Simulation summary

1. Y2HfO5 in C2/c: DFT-r2SCAN formation energy from the elements -3.81 eV/atom
2. ZnRh₆As₄ in P6̄m2: DFT-r2SCAN formation energy from the elements -0.46 eV/atom
3. Cu₄TeSe₂S in I4̄: DFT-r2SCAN formation energy from the elements -0.18 eV/atom
4. Au₆YLa₅ in Immm: DFT-r2SCAN formation energy from the elements -0.85 eV/atom
5. BiPd₆Sr₂Sb in C2/m: DFT-r2SCAN formation energy from the elements -0.58 eV/atom
6. MgBa₇ in Fm3̄m: DFT-r2SCAN formation energy from the elements 0.06 eV/atom
7. MnIn2Ti2S6 in C2/m: DFT-r2SCAN formation energy from the elements -1.11 eV/atom
8. Fe₅NiO₈ in C2/m: r²SCAN+U formation energy from the elements -1.62 eV/atom
9. IrLi₃O₄ in C2/m: DFT-r2SCAN formation energy from the elements -1.66 eV/atom
10. In₅Zn in Cmmm: DFT-r2SCAN formation energy from the elements 0.06 eV/atom
11. CeV₂O₉I in Pbcm: DFT-r2SCAN formation energy from the elements -2.24 eV/atom
12. Au₄Pd₃Mg₂ in C2/m: DFT-r2SCAN formation energy from the elements -0.45 eV/atom
13. Al₃Ni₂Ti₃ in P6̄2m: DFT-r2SCAN formation energy from the elements -0.48 eV/atom
14. RuPtLi₄O₆ in C2: DFT-r2SCAN formation energy from the elements -1.59 eV/atom
15. Bi₅PdBa₈ in I4̄: r²SCAN+rVV10 formation energy from the elements -1.06 eV/atom
16. CaN₃H₁₃B₂ in P2₁/c: r²SCAN+rVV10 formation energy from the elements -0.48 eV/atom
17. ThBa₂Li₂S₅ in C2/m: r²SCAN+rVV10 formation energy from the elements -2.17 eV/atom
18. ThPoO in P4/nmm: r²SCAN+rVV10 formation energy from the elements -2.75 eV/atom
19. Ti₄CeLaNa₂O₁₂ in C2: r²SCAN+U formation energy from the elements -3.32 eV/atom
20. CeLa₃Cs₄Te₈ in R3̄m: r²SCAN+rVV10 formation energy from the elements -1.74 eV/atom
21. WNaKO₂F₄ in P4/nmm: DFT-r2SCAN formation energy from the elements -2.71 eV/atom
22. Pt₈Y₃La in P3m1: DFT-r2SCAN formation energy from the elements -1.10 eV/atom
23. Zn₁₁AgY in C2/m: DFT-r2SCAN formation energy from the elements -0.19 eV/atom
24. ZnIr₂Mo in P4/mmm: DFT-r2SCAN formation energy from the elements -0.33 eV/atom